Computed values

1. BeCd₂Te₃ (beryllium cadmium telluride) (P3m1): PBEsol atomic volume 30.0 Å³/atom